Compound & Symmetry & System & Theory & Remark & Result \\
\hline
ordered Hf0.5Zr0.5O2 & Pc, #7 & pair made of substitutional La on the Zr site and substitutional Y on the Hf site (La(Zr)–Y(Hf)), polar orthorhombic phase, Hf and Zr in alternate (001) planes, charge -1, spin 1/2, about C1 symmetry, nucleus: Y with 7 O at 2.19 to 2.31 Å, part of the defect, 4.5 Å from the atom with the most spin & r2SCAN on HSE06 geometries & this charge is never the stable one & atomic spin population (Voronoi partitioning) 0.000 electrons \\
3C-SiC & - & substitutional Mn on the Si site (Mn(Si)), 3C polytype, charge +1, spin 1, about Td symmetry, nucleus: Si with 4 C at 1.88 to 1.89 Å, 5.35 Å from the atom with the most spin, mean of 12 alike & HSE06 hybrid DFT & may be spin-contaminated & atomic spin population (Voronoi partitioning) 0.000 electrons \\
monoclinic HfO2 & P21/c & Sc on Hf's site next to Si on Hf's site, charge 0, spin 1/2, about C1 symmetry, nucleus: Si with 5 O at 1.67 to 1.84 Å, part of the defect, 1.73 Å from the atom with the most spin & HSE06 hybrid DFT & a lower, rearranged state exists & atomic spin population (Voronoi partitioning) -0.004 electrons; Ns↑ − Ns↓ in the atom's PAW sphere -0.002 electrons; integrated p spin density inside the atomic PAW sphere -0.004 electrons; integrated d spin density inside the atomic PAW sphere 0.001 electrons \\
diamond cubic Si & Fd-3m, #227 & pair made of a substitutional Au atom and a substitutional In atom (Au(Si)–In(Si)), charge -1, spin 1/2, about Cs symmetry, nucleus: Si with 4 Si at 2.32 to 2.36 Å, 4.7 Å from the atom with the most spin, mean of 2 alike & HSE06 hybrid DFT & - & atomic spin population (Voronoi partitioning) 0.016 electrons; Ns↑ − Ns↓ in the atom's PAW sphere 0.002 electrons; integrated p spin density inside the atomic PAW sphere 0.007 electrons \\